Simulation summary

According to optB88-vdW, cubic CaFe4Sb12 (space group No. 204) has a magnetic moment per atom of 0.12 μB per atom.
At the SCAN level, Magnéli phase tetravanadium heptoxide shows a magnetic moment per atom of 0.55 μB per atom.
According to DFT-PBE, hexagonal LuCo3B2 (space group No. 191) has a magnetic moment per atom of 0.00 μB per atom.
At the RPBE level, LaNi12B6 (space group Cmc21) shows a magnetic moment per atom of 0.00 μB per atom.
At the revPBE level, γ-Ni31Si12 shows a magnetic moment per atom of 0.00 μB per atom.
At the DFT-r2SCAN level, spinel LiTi2O4 (space group No. 227) shows a magnetic moment per atom of 0.09 μB per atom.
According to optB88-vdW, fcc iridium (space group No. 225) has a magnetic moment per atom of 0.00 μB per atom.
At the DFT-HSE06 level, sursassite Mn2Al3Si3O11(OH)3 (remark: in its own antiferromagnetic order) shows a magnetic moment per atom of 0.00 μB per atom.
At the optB86b-vdW level, delta-titanium hydride shows a magnetic moment per atom of 0.00 μB per atom.
At the B3LYP level, B2 zirconium cobalt (space group No. 221) shows a magnetic moment per atom of 0.51 μB per atom.
At the DFT-PBE level, C15 LaPt2 (space group No. 227) shows a magnetic moment per atom of 0.00 μB per atom.
According to SCAN, MnPd (space group Pm-3m) (remark: in its own antiferromagnetic order) has a magnetic moment per atom of 0.00 μB per atom.
At the revPBE level, YNi2B2C (space group I4/mmm) shows a magnetic moment per atom of 0.00 μB per atom.
At the r2SCAN+rVV10 level, Fe2Ge3 (space group P-4c2) shows a magnetic moment per atom of 0.00 μB per atom.
At the DFT-PBEsol level, monoclinic K6Yb3P5S20 (space group No. 15) shows a magnetic moment per atom of 0.09 μB per atom.
At the optB86b-vdW level, La3Se4 (space group I-43d) shows a magnetic moment per atom of 0.00 μB per atom.